Calculated properties

Zn47Cr15Zr2N64 (Cm, #8) was studied in r²SCAN, where its volume equals 11 Å³ per atom.
Within r²SCAN, Ni3Zn (Pm-3m, #221) is found to have a net moment of 0.4 μB per atom.